With PBEsol+DMFT at 600 K with a fixed double counting, paramagnetic, we obtain for MgMn<sub>2</sub>C [P6<sub>3</sub>/mmc, #194] (double counting: fixed, bands: pbesol, kelvin: 600) a paramagnet's gap by DMFT of 0.0 eV, a mass enhancement by DMFT of 4.41, an electronic heat capacity coefficient γ by DMFT, per formula unit of 59.8 mJ/(mol K²), a lasting local moment by DMFT of 1.90 μB and an instantaneous local moment by DMFT of 2.61 μB. Calculations on Zn<sub>3</sub>WO<sub>5</sub> [P1, #1] with DFT-r2SCAN yield an energy above competing phases of 70 meV/atom.